NbN [Fm-3m, no. 225], P = 8 GPa by WC => mean density of states in a window of roughly ±0.2 eV centred on E<sub>F</sub> 0.444 states/eV per atom, mean Fermi speed 8.678 10⁵ m/s
TiSiCSn [R3m, no. 160] by PBE => magnetization M 0.1 μB/atom
RuCoPdSi<sub>6</sub> [I4mm, no. 107] by r2SCAN => mean density of states in a window of roughly ±0.2 eV centred on E<sub>F</sub> 0.410 states/eV per atom
CaTi4S8 [R-3m] by r2SCAN+rVV10 => mean density of states in a window of roughly ±0.4 eV centred on E<sub>F</sub> 0.453 states/eV per atom